Computed values

Calculations on the (001) surface of CaMg5Ni2O8 in I4/mmm (against: Si) with HSE06, as a correction to r2SCAN+U+rVV10 (remark: from the mean of two faces 0.6 eV apart) yield an ionisation energy by HSE06 of 5.45 eV and an electron affinity by HSE06 of 0.68 eV.